According to HSE, WHfCu₆Te₈ (#216) has a volume of 27 Å³ per atom.
At the rev-vdW-DF2 level, PdO₂ (#62) shows a density of 6.93 g/cm³ and an energy above competing phases of 10 meV/atom. As measured, PdO2 (rutile, P42/mnm) has a density of 7.44 g/cm³ (powder, pycnometric).